First-principles data

With PBEsol, we obtain for Pt3Pd (P63/mmc, no. 194) an atomic volume of 15.0 Å³/atom.
Calculations on K2LiSb (Cmcm, no. 63) with PBEsol yield an atomic volume of 34.7 Å³/atom.